Simulation summary

A surface W atom (bonded to 10 W, and to N of the adsorbate; 0.2 Å above the adsorbate-free surface's top heavy atom; one of 3 alike) beside intact adsorbed HfCp(NMe2)3 on clean W(110) (coverage 0.88 × 10¹⁴ cm⁻²) was studied in r²SCAN+rVV10, where its lower end of the W–W bond-length range equals 2.71 angstrom, its largest bond length d(W–W) equals 3.24 angstrom and its interatomic distance of the W-N bond (substrate to adsorbate) equals 2.28 angstrom.